{"compound": "scheelite-type BaO₄W", "space_group": "I4₁/a, no. 88", "system": "Cs substitutional on Ba, 1 of 4 replaced", "method": "HSE06 hybrid DFT", "calculated maximum bandgap in the neighbourhood of the Fermi energy [eV]": 5.585, "calculated highest occupied to lowest unoccupied eigenvalue gap [eV]": 0.223, "net magnetic moment of the simulation cell (spin only) [μB]": 1, "largest on-site spin moment [μB]": 0.231}
{"compound": "Ga₂Te₅", "space_group": "Cmc2₁, no. 36", "system": "isolated sheet, 1-layer", "method": "r²SCAN+D3(BJ)", "ΔH_f [eV/atom]": -0.19}
{"compound": "Au₃Ba₂(101̄1) slab", "space_group": "R3̄m, no. 166", "system": "12.2 Å thick film", "method": "rMGGAC", "density of states within about 0.2 eV of the Fermi energy [states/eV per atom]": 0.614}
{"compound": "In2GaAlTe4", "space_group": "I-42m", "system": "Cd substituting for In, 1 in 8", "method": "r²SCAN+rVV10", "calculated highest occupied to lowest unoccupied eigenvalue gap [eV]": 0.000}
{"compound": "HgSSe₂Zn₂", "space_group": "Pm, no. 6", "system": "neutral Hg antisite on the S site (next to 3 Hg and 1 Zn), 24 atoms per supercell, pure elements as reference", "method": "AM05", "remark": "doubtful: it includes the strain energy of another functional's geometry", "ΔE_f [eV]": 2.02}
{"compound": "Ni₂PtSn₄", "space_group": "R3̄m, no. 166", "system": "neutral Pt antisite on the Sn site (10-fold site), 28 atoms per supercell, pure elements as reference", "method": "r²SCAN+SOC", "remark": "doubtful: it includes the strain energy of another functional's geometry", "ΔE_f [eV]": 0.26}
{"compound": "purple plague (AuAl2)", "space_group": "Fm-3m", "system": "Sb substituting for Al, 1 in 16", "method": "PET-OMat-S (machine-learned potential)", "substitution energy [eV]": 0.93}
{"compound": "Rh2NiGa3", "space_group": "P4/mmm", "system": "(110) surface, 8.5 Å film", "method": "HSE06 hybrid DFT", "remark": "doubtful: it includes the strain energy of another functional's geometry", "γ_surf [J/m2]": 1.25}
{"compound": "Ir₃MgY₃Zn₂(0 1 0) slab", "space_group": "Amm2, no. 38", "system": "6.1 Å thick film", "method": "HSE06 hybrid DFT", "work function [eV]": 3.09}
{"compound": "CuIr₂Zr", "space_group": "P4/mmm, no. 123", "method": "SevenNet-0 (machine-learned potential)", "Hill-averaged shear modulus G_H [GPa]": 57.85, "VRH Young's modulus [GPa]": 160.6, "elastic constant C11 [GPa]": 304.9, "elastic constant C12 [GPa]": 191.3, "elastic constant C13 [GPa]": 210.6, "elastic constant C33 [GPa]": 316.4}
{"compound": "Ag₂CaGa₂", "space_group": "P4/nmm, no. 129", "system": "neutral N in an interstitial position, 30 atoms per supercell, pure elements as reference", "method": "r2SCAN meta-GGA", "ΔE_f [eV]": 0.35}
{"compound": "Al₂Ca₂O₅", "space_group": "Fmmm, no. 69", "method": "RS-DDH", "calculated maximum bandgap in the neighbourhood of the Fermi energy [eV]": 6.448, "calculated highest occupied to lowest unoccupied eigenvalue gap [eV]": 6.448}
{"compound": "CaCs₂I₄", "space_group": "I4/mmm, no. 139", "system": "Br substitutional on I (2-fold site), 1 of 20 replaced", "method": "GGA-PBEsol", "calculated maximum bandgap in the neighbourhood of the Fermi energy [eV]": 3.601, "calculated highest occupied to lowest unoccupied eigenvalue gap [eV]": 3.601}
{"compound": "Cu₄Ga₈Y", "space_group": "C2/m, no. 12", "system": "neutral vacancy on the Cu sublattice, 26 atoms/cell", "method": "DFT-LDA", "density of states within about 0.4 eV of the Fermi energy [states/eV per atom]": 0.305}
{"compound": "Pd₄Si₃Y₂Zn", "space_group": "P4̄m2, no. 115", "system": "neutral interstitial Y, 30 atoms per supercell, pure elements as reference", "method": "r2SCAN meta-GGA", "ΔE_f [eV]": 3.12}
{"compound": "Mo₅N₃W", "space_group": "P3m1, no. 156", "system": "neutral vacancy on the N sublattice (site 1 of 3), 36 atoms/cell", "method": "r2SCAN meta-GGA", "density of states within about 0.4 eV of the Fermi energy [states/eV per atom]": 0.600}
{"compound": "Ag₂AlPd₃", "space_group": "C2/m, no. 12", "system": "neutral vacancy on the Ag sublattice (site 3 of 3), 36 atoms/cell", "method": "HSE06 hybrid DFT", "density of states within about 0.4 eV of the Fermi energy [states/eV per atom]": 0.213}
{"compound": "α-MoO₃", "system": "Pd substitutional on Mo, 25% Pd substitution", "method": "rVV10", "calculated highest occupied to lowest unoccupied eigenvalue gap [eV]": 0.000}
{"compound": "Fe₃NiPt₄", "space_group": "Pmma, no. 51", "system": "Cu substitutional on Fe (site 2 of 3), 1 of 12 replaced", "method": "BLYP", "remark": "doubtful: the cells may differ in a second way, such as a distortion that only some of them made, so their differences needn't come from the stated change", "density of states within about 0.4 eV of the Fermi energy [states/eV per atom]": 0.864}
{"compound": "Al₂BiO₈Sb", "space_group": "Cmmm, no. 65", "method": "GGA-PBEsol", "remark": "without LO-TO splitting", "maximum zone-center phonon frequency (no LO-TO splitting) [1/cm]": 756}
{"compound": "PdPtSb₂(101̄0) slab", "space_group": "P3̄m1, no. 164", "system": "7.1 Å thick film", "method": "DFT-LDA", "work function [eV]": 4.83}
{"compound": "NbNi₂TiZn₂(101̄0) slab", "space_group": "P3̄m1, no. 164", "system": "14.7 Å thick film", "method": "HSE12", "work function [eV]": 4.72}
{"compound": "Ti4Co", "space_group": "I4/m", "system": "(100) surface, 14.0 Å film", "method": "BLYP", "remark": "doubtful: it includes the strain energy of another functional's geometry", "γ_surf [J/m2]": 1.53}
{"compound": "ordered ZrSe₁.₅Te₀.₅", "system": "neutral vacancy on the Zr sublattice (next to 4 Se and 2 Te) in a sheet, 24 atoms/cell", "method": "HISS+SOC", "calculated maximum bandgap in the neighbourhood of the Fermi energy [eV]": 1.639, "calculated highest occupied to lowest unoccupied eigenvalue gap [eV]": 1.639}